{"formula": "RhRuLaAs2", "sg": "I-4m2", "case": "Mössbauer signal from 99Ru nuclei", "xc": "r²SCAN", "Ru isomer shift δ (vs. Ru metal) [mm/s]": -0.54, "Ru quadrupole coupling constant [mm/s]": -0.02, "Vzz(Ru) [×10²¹ V/m²]": -0.23, "quadrupole asymmetry parameter for ruthenium": 0.00}
{"formula": "Ir6RuNi", "sg": "P4/mmm", "case": "Mössbauer signal from 99Ru nuclei", "xc": "r²SCAN", "Ru isomer shift δ (vs. Ru metal) [mm/s]": -0.16, "Ru quadrupole coupling constant [mm/s]": -0.05, "quadrupole asymmetry parameter for ruthenium": 0.06}
{"formula": "Ru(CO)3(BF4)2·3H2O", "sg": "R-3", "case": "Mössbauer signal from 99Ru nuclei", "xc": "r²SCAN+rVV10", "Ru isomer shift δ (vs. Ru metal) [mm/s]": -0.09, "Ru quadrupole coupling constant [mm/s]": 0.09, "Vzz(Ru) [×10²¹ V/m²]": 1.22, "quadrupole asymmetry parameter for ruthenium": 0.00}
{"formula": "Ru2MgGe2", "sg": "P4/mbm", "case": "Mössbauer signal from 99Ru nuclei", "xc": "r²SCAN", "Ru isomer shift δ (vs. Ru metal) [mm/s]": -0.57, "Ru quadrupole coupling constant [mm/s]": 0.14, "Vzz(Ru) [×10²¹ V/m²]": 1.79, "quadrupole asymmetry parameter for ruthenium": 0.76}
{"formula": "La6Ge2RuS14", "sg": "P3", "case": "Mössbauer signal from 99Ru nuclei", "xc": "r²SCAN", "Ru isomer shift δ (vs. Ru metal) [mm/s]": -0.76, "Ru quadrupole coupling constant [mm/s]": -0.06, "Vzz(Ru) [×10²¹ V/m²]": -0.81, "quadrupole asymmetry parameter for ruthenium": 0.00}
{"formula": "Ru2Ta2La", "sg": "I4/mmm", "case": "Mössbauer signal from 99Ru nuclei", "xc": "r²SCAN", "Ru isomer shift δ (vs. Ru metal) [mm/s]": 0.40, "Ru quadrupole coupling constant [mm/s]": -0.73, "Vzz(Ru) [×10²¹ V/m²]": -9.41, "quadrupole asymmetry parameter for ruthenium": 0.00}
{"formula": "SnPdRuSc", "sg": "F-43m", "case": "Mössbauer signal from 99Ru nuclei", "xc": "r²SCAN", "Ru isomer shift δ (vs. Ru metal) [mm/s]": -0.51, "Ru quadrupole coupling constant [mm/s]": 0.00}
{"formula": "La5Ru2Te2", "sg": "Cmce", "case": "99Ru Mössbauer spectrum", "xc": "r²SCAN+rVV10", "Ru isomer shift δ (vs. Ru metal) [mm/s]": 0.23, "Ru quadrupole coupling constant [mm/s]": -0.07, "Vzz(Ru) [×10²¹ V/m²]": -0.93, "quadrupole asymmetry parameter for ruthenium": 0.79}
{"formula": "RuNi3Y2As4", "sg": "P-4m2", "case": "Mössbauer signal from 99Ru nuclei", "xc": "r²SCAN", "Ru isomer shift δ (vs. Ru metal) [mm/s]": -0.53, "Ru quadrupole coupling constant [mm/s]": -0.55, "Vzz(Ru) [×10²¹ V/m²]": -7.08, "quadrupole asymmetry parameter for ruthenium": 0.00}
{"formula": "NaRuC2O6", "sg": "R-3", "case": "Mössbauer signal from 99Ru nuclei", "xc": "r²SCAN", "Ru isomer shift δ (vs. Ru metal) [mm/s]": -0.70, "Ru quadrupole coupling constant [mm/s]": 1.53, "Vzz(Ru) [×10²¹ V/m²]": 19.7, "quadrupole asymmetry parameter for ruthenium": 0.11}
{"formula": "Ti3Mn2RuSi3", "sg": "Amm2", "case": "99Ru Mössbauer spectrum", "xc": "r²SCAN", "Ru isomer shift δ (vs. Ru metal) [mm/s]": -0.18, "Ru quadrupole coupling constant [mm/s]": 0.87, "Vzz(Ru) [×10²¹ V/m²]": 11.2, "quadrupole asymmetry parameter for ruthenium": 0.17}
{"formula": "La2RuPd", "sg": "P4/mmm", "case": "99Ru Mössbauer spectrum", "xc": "r²SCAN", "Ru isomer shift δ (vs. Ru metal) [mm/s]": 0.01, "Ru quadrupole coupling constant [mm/s]": 0.31, "Vzz(Ru) [×10²¹ V/m²]": 4.01, "quadrupole asymmetry parameter for ruthenium": 0.00}
{"formula": "RuVSrAs2", "sg": "I-4m2", "case": "Mössbauer signal from 99Ru nuclei", "xc": "r²SCAN", "Ru isomer shift δ (vs. Ru metal) [mm/s]": -0.45, "Ru quadrupole coupling constant [mm/s]": 0.31, "Vzz(Ru) [×10²¹ V/m²]": 4.00, "quadrupole asymmetry parameter for ruthenium": 0.34}
{"formula": "RhRuY2", "sg": "P4/mmm", "case": "Mössbauer signal from 99Ru nuclei", "xc": "r²SCAN", "Ru isomer shift δ (vs. Ru metal) [mm/s]": -0.18, "Ru quadrupole coupling constant [mm/s]": 0.15, "Vzz(Ru) [×10²¹ V/m²]": 1.97, "quadrupole asymmetry parameter for ruthenium": 0.00}
{"formula": "Hf6RuAl2", "sg": "P-62m", "case": "99Ru Mössbauer spectrum", "xc": "r²SCAN", "Ru isomer shift δ (vs. Ru metal) [mm/s]": 0.16, "Ru quadrupole coupling constant [mm/s]": 1.21, "Vzz(Ru) [×10²¹ V/m²]": 15.7, "quadrupole asymmetry parameter for ruthenium": 0.00}
{"formula": "RuMnTi2", "sg": "Fm-3m", "case": "Mössbauer signal from 99Ru nuclei", "xc": "r²SCAN", "Ru isomer shift δ (vs. Ru metal) [mm/s]": 0.16, "Ru quadrupole coupling constant [mm/s]": 0.00}
{"formula": "Ru4YP2", "sg": "P4_2/mnm", "case": "Mössbauer signal from 99Ru nuclei", "xc": "r²SCAN", "Ru isomer shift δ (vs. Ru metal) [mm/s]": -0.27, "Ru quadrupole coupling constant [mm/s]": -0.30, "Vzz(Ru) [×10²¹ V/m²]": -3.94, "quadrupole asymmetry parameter for ruthenium": 0.29}
{"formula": "RuPt2", "sg": "I4/mmm", "case": "99Ru Mössbauer spectrum", "xc": "r²SCAN", "Ru isomer shift δ (vs. Ru metal) [mm/s]": -0.26, "Ru quadrupole coupling constant [mm/s]": -0.06, "Vzz(Ru) [×10²¹ V/m²]": -0.78, "quadrupole asymmetry parameter for ruthenium": 0.00}
{"formula": "Rh5RuZr6", "sg": "Cmmm", "case": "Mössbauer signal from 99Ru nuclei", "xc": "r²SCAN", "Ru isomer shift δ (vs. Ru metal) [mm/s]": 0.01, "Ru quadrupole coupling constant [mm/s]": -0.08, "Vzz(Ru) [×10²¹ V/m²]": -1.10, "quadrupole asymmetry parameter for ruthenium": 0.07}
{"formula": "RuTa", "sg": "Cmmm", "case": "Mössbauer signal from 99Ru nuclei", "xc": "r²SCAN", "Ru isomer shift δ (vs. Ru metal) [mm/s]": 0.01, "Ru quadrupole coupling constant [mm/s]": -0.14, "Vzz(Ru) [×10²¹ V/m²]": -1.76, "quadrupole asymmetry parameter for ruthenium": 0.26}
{"formula": "RuGd2O6", "sg": "C2/c", "case": "Mössbauer signal from 99Ru nuclei", "xc": "r²SCAN", "Ru isomer shift δ (vs. Ru metal) [mm/s]": 0.37, "Ru quadrupole coupling constant [mm/s]": -1.40, "Vzz(Ru) [×10²¹ V/m²]": -18.1, "quadrupole asymmetry parameter for ruthenium": 0.83}
{"formula": "RuZnBa2O6", "sg": "Fm-3m", "case": "Mössbauer signal from 99Ru nuclei", "xc": "r²SCAN", "Ru isomer shift δ (vs. Ru metal) [mm/s]": 0.23, "Ru quadrupole coupling constant [mm/s]": 0.00}
{"formula": "BaLa3Ru", "sg": "Pmmm", "case": "99Ru Mössbauer spectrum", "xc": "r²SCAN", "Ru isomer shift δ (vs. Ru metal) [mm/s]": 0.43, "Ru quadrupole coupling constant [mm/s]": 0.23, "Vzz(Ru) [×10²¹ V/m²]": 2.95, "quadrupole asymmetry parameter for ruthenium": 0.64}
{"formula": "RuRh3Sr8O16", "sg": "I-4", "case": "Mössbauer signal from 99Ru nuclei", "xc": "r²SCAN", "Ru isomer shift δ (vs. Ru metal) [mm/s]": -0.04, "Ru quadrupole coupling constant [mm/s]": 0.06, "Vzz(Ru) [×10²¹ V/m²]": 0.82, "quadrupole asymmetry parameter for ruthenium": 0.00}
{"formula": "Ru2HfSc", "sg": "Fm-3m", "case": "Mössbauer signal from 99Ru nuclei", "xc": "r²SCAN", "Ru isomer shift δ (vs. Ru metal) [mm/s]": -0.10, "Ru quadrupole coupling constant [mm/s]": 0.00}
{"formula": "Pt7Ru", "sg": "Fm-3m", "case": "Mössbauer signal from 99Ru nuclei", "xc": "r²SCAN", "Ru isomer shift δ (vs. Ru metal) [mm/s]": -0.42}
{"formula": "Y4RuIn", "sg": "F-43m", "case": "99Ru Mössbauer spectrum", "xc": "r²SCAN", "Ru isomer shift δ (vs. Ru metal) [mm/s]": 0.20, "Ru quadrupole coupling constant [mm/s]": 0.52, "Vzz(Ru) [×10²¹ V/m²]": 6.74, "quadrupole asymmetry parameter for ruthenium": 0.00}
{"formula": "Ga2RuCoLa", "sg": "I-4m2", "case": "Mössbauer signal from 99Ru nuclei", "xc": "r²SCAN", "Ru isomer shift δ (vs. Ru metal) [mm/s]": -0.29, "Ru quadrupole coupling constant [mm/s]": 0.60, "Vzz(Ru) [×10²¹ V/m²]": 7.74, "quadrupole asymmetry parameter for ruthenium": 0.00}
{"formula": "RuSc3C3", "sg": "Cmcm", "case": "Mössbauer signal from 99Ru nuclei", "xc": "r²SCAN", "Ru isomer shift δ (vs. Ru metal) [mm/s]": 0.31, "Ru quadrupole coupling constant [mm/s]": -0.89, "Vzz(Ru) [×10²¹ V/m²]": -11.5, "quadrupole asymmetry parameter for ruthenium": 0.13}
{"formula": "Zn2RuLa4", "sg": "C2/m", "case": "Mössbauer signal from 99Ru nuclei", "xc": "r²SCAN", "Ru isomer shift δ (vs. Ru metal) [mm/s]": 0.25, "Ru quadrupole coupling constant [mm/s]": 1.02, "Vzz(Ru) [×10²¹ V/m²]": 13.2, "quadrupole asymmetry parameter for ruthenium": 0.71}
{"formula": "Pt3RuY4", "sg": "P4/mmm", "case": "Mössbauer signal from 99Ru nuclei", "xc": "r²SCAN", "Ru isomer shift δ (vs. Ru metal) [mm/s]": -0.15, "Ru quadrupole coupling constant [mm/s]": 0.27, "Vzz(Ru) [×10²¹ V/m²]": 3.53, "quadrupole asymmetry parameter for ruthenium": 0.00}
{"formula": "Pt3Pd12Ru", "sg": "P4/mmm", "case": "Mössbauer signal from 99Ru nuclei", "xc": "r²SCAN", "Ru isomer shift δ (vs. Ru metal) [mm/s]": -0.29, "Ru quadrupole coupling constant [mm/s]": 0.05, "Vzz(Ru) [×10²¹ V/m²]": 0.64, "quadrupole asymmetry parameter for ruthenium": 0.00}